{"formula": "NaCuTiF6", "sg": "P312, no. 149", "xc": "mBJ", "calculated electronic band gap [eV]": 0.60}
{"formula": "MnFe3", "sg": "P4/mmm", "xc": "r²SCAN", "DOS within ~0.2 eV of EF [states/eV per atom]": 0.581, "avg. Fermi velocity vF [10⁵ m/s]": 3.253, "spin polarization ratio near the Fermi energy [%]": 26.13, "largest atomic spin magnetic moment [μB]": 2.625}